Computed values

crystal & symmetry & method & mixing energy relative to BN and BAs in the F$\bar{4}$3m structure [meV per atom] \\
\hline
cubic B$_{4}$AsN$_{3}$ & P$\bar{4}$3m, No. 215 & PBEsol+D3(BJ) & 669.7 \\
B4As3N & P-43m & hybrid DFT (HSE06) & 487.5 \\